formula	symmetry	case	method	remark	defect formation energy [eV]
IrAg2Zn5	C2/m	V_Ir⁰, 32-atom cell, chemical potentials of the pure elements	PBEsol	doubtful	1.12